Task: estimate the r²SCAN result for LaCr4N4 (I4/m).
Answer: slope of ln(magnetic moment) vs. ln(volume) 1.09 and inverse volume compressibility 182 GPa

Q: What does r²SCAN give for Fe2CoPt4Cu (P4mm)?
A: The slope of ln(magnetic moment) vs. ln(volume) is 0.36 and the inverse volume compressibility is 219 GPa.

Task: estimate the r²SCAN result for scandium magnesium carbide (Sc2MgC) (P63/mmc).
Answer: slope of ln(magnetic moment) vs. ln(volume) 0.25 and inverse volume compressibility 66.1 GPa

Q: What does r2SCAN+U give for Ba2FeSnO6 (Fm-3m)?
A: The slope of ln(magnetic moment) vs. ln(volume) is 0.26 and the inverse volume compressibility is 147 GPa.